{"formula": "MnP-type PdSi", "sg": "Pnma", "xc": "DFT (PBEsol)", "density of states within about 0.4 eV of the Fermi energy [states/eV per atom]": 0.275, "Voigt–Reuss–Hill shear modulus [GPa]": 68.55, "Hill Young's modulus EH [GPa]": 181.4, "Poisson's ratio (Hill)": 0.323, "speed of sound (longitudinal, polycrystalline) [km s⁻¹]": 5.842, "isotropic aggregate VS [km s⁻¹]": 2.987}